First-principles data

## VPt3 on GaN(000-1)
r²SCAN results
interfacial energy: 1.39 J/m^2

## RhGe contact to GaP(110)
r²SCAN results
interfacial energy: 0.83 J/m^2

## MnPt3 contact to c-BN(001)
r²SCAN results
interfacial energy: 4.98 J/m^2

## CoSi contact to AlP(110)
r²SCAN results
interfacial energy: 1.92 J/m^2